Simulation summary

Crystal; Space group; Functional; Remark; Result
cubic NbPt2; No. 227; HSE12; -; "DOS near EF (about ±0.2 eV) 0.985 states/eV per atom; G_VRH 106.8 GPa; Young's modulus E in the Hill approximation 283.6 GPa; elastic stiffness coefficient c11 377.4 GPa; elastic stiffness coefficient c12 222.1 GPa; elastic stiffness coefficient c44 132.2 GPa"
orthorhombic FeCoSe3; No. 36; mBEEF; doubtful; DOS near EF (about ±0.2 eV) 0.350 states/eV per atom